Relaxed structures from a DFT study of Si on Hf's site near the interface of amorphous HfO2 on amorphous InGaZn4O7

They can include metastable forms and reference structures, such as a clean host or a free molecule. Learned potentials proposed many of the starting structures, and made any amorphous part.

A periodic cell (Ga11Hf39In11O157SiZn44), relaxed in HSE06:
263
Lattice="11 0 0 0 11 0 0 0 26.5684" pbc="T T T"
O 4.529 8.733 0.134
O 3.08 6.597 0.561
O 0.157 7.277 0.762
In 1.478 2.676 0.891
O 6.905 9.045 0.885
O 9.781 9.613 1.058
Zn 0.158 10.962 1.075
Zn 7.423 7.17 1.194
Zn 2.87 8.489 1.249
O 1.945 10.158 1.192
O 6.21 5.637 1.309
O 5.254 0.076 1.528
Zn 5.957 1.911 1.459
O 1.315 4.631 1.45
In 8.019 10.612 1.637
Zn 4.426 6.086 1.904
Zn 3.373 0.179 2.088
O 10.867 1.709 2.066
Zn 10.236 7.976 2.332
O 7.807 1.522 2.373
Zn 5.588 9.215 2.405
O 2.635 1.95 2.482
O 5.378 3.34 2.607
O 8.886 4.195 2.74
Zn 6.908 4.458 2.724
Ga 9.3 2.442 2.834
O 4.253 7.919 2.768
O 8.462 7.31 2.868
Zn 1.476 5.258 3.223
O 3.461 5.536 3.603
O 7.057 9.991 3.583
Zn 1.001 1.907 3.745
In 3.726 3.299 3.755
O 0.104 6.5 3.792
O 3.948 10.62 3.949
O 10.323 9.183 4.025
In 9.016 5.745 4.195
Zn 5.748 0.248 4.366
O 1.72 3.601 4.438
Ga 3.732 7.216 4.436
O 9.95 1.899 4.546
Zn 8.209 8.722 4.495
O 2.217 8.368 4.629
O 7.05 4.916 4.658
Zn 10.152 10.968 4.762
Ga 0.443 7.937 4.884
O 4.974 2.103 5.039
O 1.282 0.353 5.094
Ga 2.74 10.083 5.158
Zn 6.322 3.39 5.502
O 8.232 7.222 5.73
O 5.045 7.445 5.67
Zn 0.943 4.659 5.94
O 9.954 4.944 5.922
Zn 9.506 3.05 6.144
Zn 6.476 6.17 6.117
O 8.873 10.429 6.12
O 5.99 10.874 6.355
O 2.189 5.991 6.493
O 0.025 7.917 6.649
Ga 1.165 1.346 6.674
Zn 4.621 1.298 6.759
O 7.715 2.424 6.758
Zn 5.333 9.019 6.77
Ga 7.645 0.516 6.943
O 0.394 2.959 6.947
O 5.32 4.53 6.918
O 3.354 9.653 6.859
In 9.408 6.551 7.367
Zn 10.116 9.546 7.382
O 2.816 1.188 7.455
Zn 3.639 5.242 7.512
O 0.152 0.213 7.72
Zn 1.809 7.452 7.742
O 7.599 5.499 8.026
In 6.539 3.636 8.435
O 6.302 8.322 8.358
O 5.218 1.995 8.499
Ga 2.629 10.421 8.457
O 7.68 0.226 8.744
Zn 0.615 3.871 8.737
O 10.678 5.58 8.756
O 9.36 8.364 8.776
O 3.474 6.828 8.912
O 1.48 9.009 8.878
O 2.572 4.088 8.965
Zn 3.292 2.301 9.222
Ga 0.224 0.872 9.447
Zn 4.588 8.31 9.461
Zn 5.699 0.494 9.592
In 6.694 6.419 9.635
O 4.161 10.206 9.596
O 10.639 2.538 9.775
In 7.666 9.302 9.801
O 2.013 0.691 9.853
O 5.336 4.841 10.074
In 10.928 8.901 10.314
Zn 8.204 1.3 10.421
O 7.325 3.068 10.399
O 10.103 10.82 10.39
In 3.293 5.437 10.49
Ga 10.234 5.895 10.484
O 8.392 6.088 10.893
O 6.02 7.947 10.854
O 4.04 2.017 11.054
O 0.461 7.09 11.123
O 6.845 10.927 11.065
Zn 5.53 3.272 11.376
O 8.884 8.831 11.491
In 3.293 10.886 11.516
Zn 8.38 4.224 11.599
Zn 10.679 2.563 11.729
O 10.378 4.495 11.688
O 1.567 9.7 11.94
O 2.251 4.528 12.09
O 3.672 6.842 12.069
Zn 2.017 7.852 12.227
Zn 9.405 10.571 12.242
O 9.011 1.528 12.278
Zn 2.651 2.583 12.35
Zn 8.278 7.361 12.567
Ga 5.125 7.868 12.551
O 4.67 9.649 12.6
O 0.94 1.707 12.868
Zn 6.331 10.707 12.909
Zn 0.527 5.332 13.074
O 5.072 3.921 13.194
O 3.613 0.801 13.437
O 6.506 6.971 13.405
O 8.115 4.039 13.508
Zn 3.384 4.951 13.686
Zn 1.053 10.696 13.668
O 6.478 1.54 13.757
Ga 8.198 2.218 13.846
O 1.379 6.973 13.829
Zn 6.443 5.033 13.896
O 9.493 6.594 13.915
O 10.176 9.846 13.86
O 7.129 9.528 14.243
Zn 10.759 8.006 14.334
O 2.815 3.046 14.367
Hf 4.7 2.106 14.613
O 10.808 4.142 14.567
Zn 4.023 10.133 14.601
O 4.46 8.063 14.731
Hf 0.956 2.492 14.882
O 2.174 9.52 14.908
O 9.299 1.439 15.116
Hf 9.222 5.161 15.339
Hf 8.696 10.252 15.312
O 0.955 0.641 15.502
O 3.029 5.569 15.499
Hf 2.571 7.524 15.52
Hf 6.409 7.754 15.517
O 7.191 5.804 15.568
O 4.708 0.592 15.981
O 4.932 3.555 16.052
O 8.109 3.64 16.128
O 8.375 8.29 16.079
O 0.595 7.873 16.201
O 7.499 0.373 16.495
O 10.187 9.916 16.611
O 1.561 3.133 16.669
Hf 1.255 10.073 16.807
O 5.38 6.611 17.015
O 5.853 9.117 16.99
Hf 3.232 4.266 17.103
O 9.807 5.975 17.141
Hf 8.679 1.964 17.169
O 2.914 8.604 17.249
Hf 6.481 4.611 17.284
Hf 9.907 8.015 17.384
Hf 5.825 0.084 17.647
O 10.15 3.32 17.908
O 1.803 0.463 18.064
O 7.178 2.756 18.237
O 2.807 5.969 18.232
Hf 4.6 8.008 18.235
O 10.058 0.884 18.287
Hf 0.854 2.132 18.465
O 4.836 4.271 18.46
O 7.577 5.571 18.6
O 0.304 9.062 18.68
O 2.527 3.227 18.841
O 8.686 8.671 18.925
O 7.443 0.242 19.014
Hf 9.365 4.819 19.045
O 4.731 9.934 18.979
O 5.091 1.484 19.223
Hf 9.293 10.595 19.637
Si 2.472 6.139 19.799
O 5.865 7.542 19.868
Hf 4.132 3.195 20.02
O 0.942 6.657 20.021
O 3.227 7.595 20.202
Hf 7.135 1.98 20.291
O 8.524 3.538 20.336
O 10.871 4.357 20.447
Hf 1.121 8.791 20.428
O 0.611 1.891 20.502
Hf 7.79 7.746 20.458
Hf 4.411 0.008 20.61
O 9.219 6.395 20.565
O 2.475 10.236 20.733
O 3.118 4.979 20.759
O 8.921 1.107 20.872
O 5.858 3.432 21.072
O 10.887 10.321 21.056
O 3.353 1.649 21.235
O 8.366 9.498 21.392
O 6.195 0.567 21.48
Hf 9.978 2.72 21.552
Hf 4.813 7.533 21.7
Hf 10.778 5.816 21.783
Hf 1.603 0.745 21.891
O 4.858 9.554 21.954
O 0.007 8.022 22.12
O 6.759 7.868 22.319
O 5.079 5.679 22.404
O 1.621 6.146 22.483
O 7.822 2.611 22.686
Hf 6.683 10.129 22.813
O 10.886 1.283 22.947
Hf 6.501 4.147 22.933
O 1.831 3.436 23
O 10.265 4.219 22.961
Hf 3.132 4.864 23.035
Hf 10.042 9.945 23.007
O 1.426 9.881 23.149
O 7.905 5.605 23.291
O 3.598 7.689 23.336
O 8.405 0 23.573
Hf 1.541 7.834 23.62
O 4.661 3.496 23.66
O 2.368 1.098 23.864
O 8.968 8.44 23.998
O 5.856 0.621 24.257
Hf 7.354 7.211 24.313
Hf 0.673 2.62 24.487
O 6.133 8.957 24.556
Hf 7.841 1.646 24.66
Zn 9.216 4.312 24.672
O 2.685 5.817 24.802
O 0.172 6.946 24.817
Hf 4.086 2.017 24.918
O 9.636 2.309 24.997
O 7.263 3.684 24.953
O 10.827 9.853 24.982
O 5.721 6.215 25.174
Hf 1.885 10.584 25.186
Hf 4.079 7.35 25.37
O 2.283 8.584 25.371
O 0.119 4.296 25.596
O 2.493 3.027 25.674
O 3.775 0.153 25.788
Hf 9.999 8.241 25.881
O 0.834 1.102 26.107
O 8.406 6.984 26.061
Hf 5.675 10.324 26.07
Zn 6.021 4.502 26.237
O 7.412 0.503 26.343
O 5.228 2.693 26.388
Hf 1.222 5.816 26.35

A periodic cell (Ga11Hf39In11O157SiZn44, charge -1, net moment 1 μB), relaxed in HSE06:
263
Lattice="11 0 0 0 11 0 0 0 26.5684" pbc="T T T"
O 4.544 8.694 0.079
O 3.094 6.555 0.527
O 0.159 7.261 0.747
In 1.494 2.663 0.893
O 6.903 9.027 0.881
O 9.79 9.598 1.04
O 1.96 10.145 1.133
Zn 0.162 10.952 1.079
Zn 7.43 7.159 1.187
Zn 2.895 8.468 1.216
O 6.217 5.628 1.291
O 1.31 4.622 1.433
O 5.259 0.05 1.509
Zn 5.957 1.888 1.461
In 8.023 10.591 1.63
Zn 4.427 6.052 1.892
O 10.871 1.7 2.05
Zn 3.381 0.158 2.082
O 7.811 1.511 2.341
Zn 10.239 7.952 2.329
Zn 5.595 9.203 2.417
O 2.637 1.925 2.48
O 5.349 3.342 2.561
O 8.878 4.183 2.723
Zn 6.897 4.435 2.718
O 4.246 7.905 2.73
Ga 9.299 2.431 2.825
O 8.461 7.299 2.855
Zn 1.467 5.243 3.215
O 3.456 5.524 3.582
O 7.059 9.983 3.576
Zn 0.996 1.891 3.747
In 3.727 3.287 3.762
O 0.097 6.494 3.771
O 3.952 10.594 3.94
O 10.323 9.171 4.01
In 9.006 5.732 4.189
Zn 5.749 0.239 4.373
O 1.71 3.594 4.42
Ga 3.726 7.205 4.412
O 9.947 1.886 4.532
Zn 8.213 8.721 4.509
O 7.037 4.902 4.641
O 2.213 8.358 4.598
Zn 10.149 10.954 4.761
Ga 0.442 7.924 4.874
O 4.981 2.092 5.028
O 1.278 0.337 5.091
Ga 2.738 10.066 5.156
Zn 6.334 3.378 5.52
O 5.052 7.443 5.628
O 8.23 7.205 5.72
Zn 0.945 4.646 5.937
O 9.955 4.931 5.91
Zn 9.507 3.035 6.143
Zn 6.468 6.157 6.111
O 8.864 10.395 6.108
O 5.981 10.862 6.356
O 2.193 5.983 6.476
O 0.028 7.903 6.641
Ga 1.16 1.329 6.676
Zn 4.622 1.301 6.761
O 7.719 2.401 6.753
Zn 5.327 9.002 6.752
Ga 7.645 0.493 6.94
O 0.395 2.948 6.945
O 5.32 4.52 6.92
O 3.335 9.612 6.858
In 9.408 6.533 7.365
Zn 10.118 9.53 7.379
O 2.813 1.158 7.451
Zn 3.627 5.217 7.51
O 0.127 0.211 7.721
Zn 1.81 7.448 7.731
O 7.609 5.477 8.02
O 6.297 8.303 8.34
In 6.549 3.611 8.439
O 5.204 1.983 8.513
Ga 2.624 10.406 8.458
O 7.672 0.21 8.745
Zn 0.603 3.854 8.739
O 10.677 5.569 8.769
O 9.363 8.354 8.779
O 3.451 6.816 8.915
O 1.466 9.001 8.883
O 2.561 4.071 8.963
Zn 3.283 2.285 9.229
Zn 4.58 8.3 9.42
Ga 0.21 0.861 9.451
Zn 5.705 0.462 9.575
In 6.684 6.392 9.621
O 4.153 10.194 9.601
O 10.626 2.527 9.792
In 7.66 9.282 9.793
O 2.001 0.681 9.854
O 5.316 4.83 10.091
In 10.914 8.886 10.317
Zn 8.195 1.292 10.442
O 7.314 3.054 10.43
O 10.094 10.815 10.412
In 3.272 5.425 10.488
Ga 10.218 5.876 10.493
O 5.997 7.931 10.832
O 8.372 6.072 10.909
O 4.008 2.014 11.081
O 6.842 10.916 11.077
O 0.437 7.078 11.153
Zn 5.514 3.261 11.379
O 8.866 8.814 11.5
In 3.284 10.89 11.521
Zn 8.359 4.209 11.632
Zn 10.658 2.546 11.744
O 10.352 4.481 11.71
O 1.565 9.697 11.967
O 2.211 4.533 12.097
O 3.654 6.802 12.127
Zn 1.999 7.843 12.245
Zn 9.361 10.555 12.247
O 8.998 1.519 12.333
Zn 2.63 2.601 12.363
Ga 5.114 7.862 12.5
Zn 8.268 7.335 12.567
O 4.652 9.633 12.601
O 0.935 1.702 12.889
Zn 6.303 10.718 12.916
Zn 0.494 5.346 13.085
O 5.054 3.922 13.208
O 6.471 6.986 13.41
O 3.632 0.79 13.472
O 8.095 4.034 13.554
Zn 3.375 5.001 13.653
Zn 1.022 10.695 13.676
O 6.469 1.545 13.783
Ga 8.195 2.212 13.911
Zn 6.417 5.036 13.915
O 9.469 6.58 13.934
O 1.346 6.989 13.86
O 10.146 9.855 13.879
O 7.106 9.547 14.262
O 2.809 3.056 14.385
Zn 10.714 8.005 14.363
Hf 4.696 2.137 14.622
O 10.793 4.14 14.575
Zn 3.977 10.131 14.599
O 4.415 8.108 14.797
Hf 0.935 2.495 14.888
O 2.122 9.526 14.942
O 9.318 1.473 15.194
Hf 9.188 5.122 15.347
Hf 8.684 10.285 15.325
O 0.933 0.653 15.529
O 3.039 5.592 15.485
Hf 2.528 7.535 15.547
Hf 6.394 7.798 15.487
O 7.172 5.838 15.569
O 4.667 0.643 16.029
O 4.973 3.587 16.079
O 8.351 8.303 16.074
O 8.05 3.638 16.206
O 0.552 7.866 16.245
O 7.439 0.453 16.433
O 10.144 9.902 16.623
O 1.548 3.178 16.664
Hf 1.205 10.087 16.83
O 5.373 6.651 17.021
O 5.846 9.157 16.978
Hf 3.254 4.284 17.075
O 9.739 5.946 17.134
Hf 8.659 1.947 17.319
Hf 6.492 4.772 17.329
O 2.864 8.626 17.291
Hf 9.847 7.982 17.399
Hf 5.811 0.121 17.604
O 10.148 3.288 17.98
O 1.855 0.456 18.059
O 2.811 5.977 18.216
Hf 4.579 8.055 18.223
O 10.161 0.853 18.267
Hf 0.906 2.14 18.431
O 7.5 3.197 18.523
O 4.87 4.334 18.46
O 7.544 5.871 18.667
O 0.214 9.09 18.727
O 2.605 3.198 18.784
O 7.605 0.591 18.862
O 8.588 8.783 18.866
O 4.773 9.973 18.971
Hf 9.163 4.702 19.094
O 5.186 1.541 19.201
Hf 9.351 10.616 19.641
Si 2.474 6.148 19.782
O 5.795 7.577 19.855
Hf 4.177 3.21 19.99
O 0.954 6.689 20.001
O 3.219 7.604 20.207
Hf 7.758 7.707 20.332
O 10.895 4.373 20.355
Hf 1.143 8.806 20.425
O 0.756 1.901 20.48
Hf 7.212 2.087 20.45
O 9.246 6.427 20.494
Hf 4.473 0.03 20.603
O 8.548 3.685 20.716
O 3.094 4.962 20.728
O 2.523 10.246 20.722
O 9.034 1.199 20.863
O 5.85 3.524 21.076
O 10.925 10.355 21.056
O 3.439 1.661 21.246
O 8.387 9.503 21.332
O 6.301 0.496 21.386
Hf 10.192 2.741 21.525
Hf 10.776 5.835 21.703
Hf 4.807 7.559 21.705
Hf 1.689 0.736 21.912
O 4.877 9.582 21.962
O 0.028 8.036 22.096
O 6.784 7.853 22.254
O 5.022 5.698 22.406
O 1.617 6.136 22.458
O 7.535 2.486 22.724
Hf 6.75 10.08 22.774
O 10.95 1.274 22.927
O 10.313 4.244 22.924
O 1.819 3.369 22.955
Hf 6.475 4.183 22.962
Hf 3.103 4.826 22.995
Hf 10.076 9.95 22.998
O 1.459 9.868 23.146
O 7.928 5.6 23.261
O 3.594 7.735 23.341
O 8.435 0.001 23.547
Hf 1.541 7.815 23.613
O 4.642 3.506 23.674
O 2.414 1.065 23.877
O 8.986 8.442 23.966
O 5.856 0.581 24.24
Hf 7.386 7.203 24.286
Hf 0.688 2.584 24.499
O 6.184 8.936 24.518
Hf 7.805 1.638 24.642
Zn 9.254 4.309 24.636
O 2.674 5.796 24.758
O 0.164 6.926 24.804
Hf 4.117 1.99 24.912
O 9.637 2.294 24.903
O 7.325 3.712 24.963
O 10.845 9.841 24.966
O 5.743 6.185 25.123
Hf 1.915 10.552 25.212
Hf 4.088 7.301 25.34
O 2.267 8.541 25.385
O 0.135 4.269 25.581
O 2.518 3.001 25.675
O 3.796 0.133 25.799
Hf 10.011 8.234 25.871
O 8.412 6.99 26.041
Hf 5.695 10.29 26.047
O 0.839 1.086 26.093
Zn 6.068 4.489 26.242
O 7.429 0.459 26.317
Hf 1.226 5.805 26.335
O 5.301 2.659 26.35
